DFT results

cubic BaCl2 (space group Fm-3m) / r2SCAN+rVV10 / Bader partial charge averaged over Ba sites: 1.63 e / Bader partial charge averaged over Cl sites: -0.81 e
ordered In0.5Al0.5Se (space group C2/c, #15) / r2SCAN+rVV10 shifted to the HSE06 gap / n (E ∥ c, λ = 589 nm): 3.16 / refractive index n at 589 nm for polarisation normal to (100): 3.21 / refractive index n along [010] at λ = 589 nm: 3.26
KCuFeSe2 (space group I-4m2, #119) / r2SCAN / NN Cu–Se separation: 2.48 Å / NN Fe–Se separation: 2.48 Å / NN K–Se separation: 3.47 Å
SrIn2Sn6 (space group Cmmm, #65) / r2SCAN / imaginary dielectric function ε_2 (interband only) at 0.5 eV: 178 / imaginary dielectric function ε_2 (interband only) at 0.75 eV: 118 / imaginary dielectric function ε_2 (interband only) at 1 eV: 80 / imaginary dielectric function ε_2 (interband only) at 1.25 eV: 50 / imaginary dielectric function ε_2 (interband only) at 1.5 eV: 37 / imaginary dielectric function ε_2 (interband only) at 2 eV: 23
Hf4PdGa (space group P4/mcc, #124) / r2SCAN / Bader partial charge averaged over Hf sites: 0.80 e / Bader partial charge averaged over Pd sites: -1.64 e / Bader partial charge averaged over Ga sites: -1.58 e
FeNiRhIr (space group Pmm2, #25) / r2SCAN / volume dependence of the magnetic moment, ∂ln m/∂ln V: 0.95 / bulk modulus: 242 GPa
Ba2SrCaPd (space group P4/mmm, #123) / r2SCAN / NN Ca–Pd separation: 2.95 Å / NN Ba–Pd separation: 3.16 Å / NN Ba–Sr separation: 4.32 Å
ZrFe3 (space group R-3m) / r2SCAN / Bader volume averaged over Zr sites: 14.5 Å^3 / Bader volume averaged over Fe sites: 14.2 Å^3
La2PtAl6 (space group P-3m1) / r2SCAN / spectral width of the hyperbolic regime: 0.00 eV / average interband dielectric loss factor ε″ over the 800–2500 nm band: 41
Fe3Ni2Rh (space group Cmmm, #65) / r2SCAN / volume: 12 Å^3/atom
Zr6Co2Ru (space group Immm) / r2SCAN / perceptual lightness L*: 81 / a*: -1 / b* coordinate in CIELAB colour space: 1 / metric chroma C*_ab: 1
ordered LaGa1.5Al1.5 (space group P-6m2, #187) / r2SCAN / magnitude of C_Q(Al): 3.22 MHz / highest NQR transition frequency for Al: 0.926 MHz
Rb5Nb3OF18 (space group I4cm, #108) / HSE06 / calculated E_gap: 6.2 eV
Ti3Te4Se2 (space group P3m1) / r2SCAN+rVV10 / imaginary dielectric function ε_2 (interband only) at 0.5 eV: 9.3 / imaginary dielectric function ε_2 (interband only) at 0.75 eV: 28 / imaginary dielectric function ε_2 (interband only) at 1 eV: 23 / imaginary dielectric function ε_2 (interband only) at 1.25 eV: 23 / imaginary dielectric function ε_2 (interband only) at 1.5 eV: 14 / imaginary dielectric function ε_2 (interband only) at 2 eV: 7.4
GdCuO2 (space group R-3m, #166) / r2SCAN shifted to the HSE06 gap / refractive index in the long-wavelength limit: 2.09 / electronic part of the relative permittivity (ε_el): 4.39 / n at 589 nm: 2.18 / Δn (long-wavelength limit): 0.134 / birefringence value (Δn) at λ = 589 nm: 0.172 / Abbe number: 16
Y2Cu2O5 (space group Pnma, #62) / r2SCAN / electron effective mass: 6.20 m₀